* low-density amorphous InGaZnO$_{4}$ (mass density 5.24 g/cm³) containing an O_i defect, defect charge -1, three O–Ga bonds of 1.84, 1.87 and 1.93 Å: DFT (r2SCAN) (remark: a learned potential made the glass; a lower form of another sort isn't counted) Bader charge of that O -1.24 e